{"formula": "monoclinic ZrO₂", "sg": "P2₁/c", "case": "niobium–carbon complex (NbZr–CO), charge -2, spin 1/2, on the O site with 4 Zr at a mean 2.21 Å, about C1 symmetry, nucleus: Nb with 1 C at 2.02 Å and 6 O at 2.10 to 2.33 Å, part of the defect and with the most spin", "xc": "DD-PBE0 on HSE06 geometries", "remark": "not checked against measurements; the sign means little, as η is near 1", "C_Q(⁹³Nb) [MHz]": 99.7}